Relaxed structures from a DFT study of SiIN(CH3)2 adsorbed on Si/Ti-terminated Ti5Si3(0001)

They can include metastable forms and reference structures, such as a clean host or a free molecule. Learned potentials proposed many of the starting structures, and made any amorphous part.

A slab (C2H6INSi37Ti54, net moment 2.5 μB), relaxed in rev-vdW-DF2 with the first 48 atoms held:
101
Lattice="12.894 0 0 -6.447 11.1665 0 0 0 25" pbc="T T F"
Si 6.447 0.807 6
Si 2.525 1.458 6
Si 10.369 1.458 6
Ti 0 1.858 6
Ti 4.838 2.793 6
Ti 8.056 2.793 6
Si 0 4.529 6
Si 3.922 5.18 6
Si 8.972 5.18 6
Ti 6.447 5.58 6
Ti -1.609 6.515 6
Ti 1.609 6.515 6
Si 6.447 8.251 6
Si -2.525 8.902 6
Si 2.525 8.902 6
Ti 0 9.303 6
Ti -4.838 10.237 6
Ti 4.838 10.237 6
Ti 4.298 0 7.276
Ti 8.596 0 7.276
Ti -2.149 3.722 7.276
Ti 2.149 3.722 7.276
Ti -4.298 7.444 7.276
Ti 4.298 7.444 7.276
Ti 1.609 0.929 8.552
Ti 11.285 0.929 8.552
Ti 6.447 1.864 8.552
Si 3.922 2.264 8.552
Si 8.972 2.264 8.552
Si 0 2.915 8.552
Ti 4.838 4.651 8.552
Ti 8.056 4.651 8.552
Ti 0 5.586 8.552
Si -2.525 5.987 8.552
Si 2.525 5.987 8.552
Si 6.447 6.637 8.552
Ti -1.609 8.373 8.552
Ti 1.609 8.373 8.552
Ti 6.447 9.308 8.552
Si -3.922 9.709 8.552
Si 3.922 9.709 8.552
Si 0 10.36 8.552
Ti 4.298 0 9.829
Ti 8.596 0 9.829
Ti -2.149 3.722 9.829
Ti 2.149 3.722 9.829
Ti -4.298 7.444 9.829
Ti 4.298 7.444 9.829
Ti 0.003 1.83 11.038
Ti -4.869 10.255 11.04
Ti 4.874 10.254 11.031
Si 6.448 0.784 11.075
Si 10.342 1.474 11.105
Ti 4.87 2.813 11.07
Ti 8.029 2.808 11.078
Si -0.002 4.484 11.117
Si 3.896 5.195 11.082
Si 8.993 5.189 11.076
Ti 6.445 5.542 11.079
Ti -1.584 6.531 11.089
Ti 1.582 6.532 11.089
Si 6.448 8.216 11.138
Si -2.568 8.926 11.119
Si 2.567 8.928 11.114
Ti 0 9.273 11.089
Si 2.553 1.474 11.152
Ti 4.345 0.019 12.528
Ti 8.561 0.021 12.533
Ti 2.17 3.739 12.533
Ti 10.711 3.74 12.537
Ti 4.301 7.418 12.537
Ti 8.597 7.392 12.532
Ti 11.291 0.928 13.527
Ti 6.443 1.847 13.465
Ti 4.809 4.653 13.466
Ti 8.083 4.657 13.471
Ti 0.004 5.578 13.482
Ti -1.604 8.372 13.478
Ti 1.613 8.373 13.469
Si -3.904 9.699 13.53
Ti 1.593 0.902 13.62
Si -0.01 2.918 13.58
Ti 6.466 9.278 13.643
Si 3.923 9.725 13.554
Si 3.956 2.282 13.655
Si 8.934 2.282 13.683
Si -2.48 6.008 13.712
Si 2.491 6.008 13.705
Si 6.446 6.573 13.67
Si 0.005 10.313 13.714
Si 12.541 0.025 15.42
N 6.3 9.409 15.882
H -4.48 9.318 16.153
H 4.19 9.305 16.193
H 5.057 7.758 16.385
I 1.811 1.152 16.477
H 7.533 7.808 16.502
C 5.111 8.843 16.57
C 7.499 8.906 16.591
H 5.182 9.025 17.657
H 7.456 9.178 17.66

A slab (C2H6INSi37Ti54, net moment 2.6 μB), relaxed in rev-vdW-DF2 with the first 48 atoms held:
101
Lattice="12.894 0 0 -6.447 11.1665 0 0 0 25" pbc="T T F"
Si 6.447 0.807 6
Si 2.525 1.458 6
Si 10.369 1.458 6
Ti 0 1.858 6
Ti 4.838 2.793 6
Ti 8.056 2.793 6
Si 0 4.529 6
Si 3.922 5.18 6
Si 8.972 5.18 6
Ti 6.447 5.58 6
Ti -1.609 6.515 6
Ti 1.609 6.515 6
Si 6.447 8.251 6
Si -2.525 8.902 6
Si 2.525 8.902 6
Ti 0 9.303 6
Ti -4.838 10.237 6
Ti 4.838 10.237 6
Ti 4.298 0 7.276
Ti 8.596 0 7.276
Ti -2.149 3.722 7.276
Ti 2.149 3.722 7.276
Ti -4.298 7.444 7.276
Ti 4.298 7.444 7.276
Ti 1.609 0.929 8.552
Ti 11.285 0.929 8.552
Ti 6.447 1.864 8.552
Si 3.922 2.264 8.552
Si 8.972 2.264 8.552
Si 0 2.915 8.552
Ti 4.838 4.651 8.552
Ti 8.056 4.651 8.552
Ti 0 5.586 8.552
Si -2.525 5.987 8.552
Si 2.525 5.987 8.552
Si 6.447 6.637 8.552
Ti -1.609 8.373 8.552
Ti 1.609 8.373 8.552
Ti 6.447 9.308 8.552
Si -3.922 9.709 8.552
Si 3.922 9.709 8.552
Si 0 10.36 8.552
Ti 4.298 0 9.829
Ti 8.596 0 9.829
Ti -2.149 3.722 9.829
Ti 2.149 3.722 9.829
Ti -4.298 7.444 9.829
Ti 4.298 7.444 9.829
Ti 0 1.821 11.04
Ti -4.87 10.261 11.031
Ti 4.86 10.254 11.038
Si 6.447 0.778 11.081
Si 2.555 1.476 11.139
Ti 4.872 2.812 11.079
Ti 8.022 2.812 11.068
Si 0.001 4.48 11.12
Si 3.902 5.194 11.077
Si 8.991 5.193 11.075
Ti 6.447 5.551 11.08
Ti -1.584 6.53 11.088
Ti 1.583 6.529 11.087
Si 6.446 8.221 11.105
Si -2.569 8.926 11.115
Si 2.565 8.923 11.117
Ti -0.001 9.271 11.091
Si 10.34 1.475 11.152
Ti 4.32 0.016 12.537
Ti 8.569 0.01 12.533
Ti 2.193 3.748 12.532
Ti 10.705 3.755 12.528
Ti 4.302 7.407 12.536
Ti 8.594 7.405 12.533
Ti 6.46 1.839 13.466
Si -0.002 2.937 13.53
Ti 4.82 4.672 13.471
Ti 8.073 4.657 13.466
Ti -0.001 5.594 13.477
Ti -1.613 8.379 13.471
Ti 1.614 8.38 13.482
Ti 6.445 9.319 13.528
Ti 11.316 0.929 13.62
Ti 1.625 0.963 13.645
Si -3.937 9.703 13.555
Si 3.924 9.699 13.579
Si 3.979 2.297 13.669
Si 8.94 2.285 13.652
Si -2.487 6.016 13.714
Si 2.486 6.015 13.709
Si 6.45 6.597 13.686
Si -0.002 10.32 13.706
Si 6.603 10.849 15.423
N 1.59 0.761 15.883
H 0.603 2.634 16.151
H -3.699 10.161 16.197
H 3.642 0.526 16.391
I 10.987 0.99 16.476
H 2.352 2.634 16.499
C 2.679 0.023 16.574
C 1.42 2.052 16.589
H 1.207 1.878 17.659
H -3.965 11.158 17.659
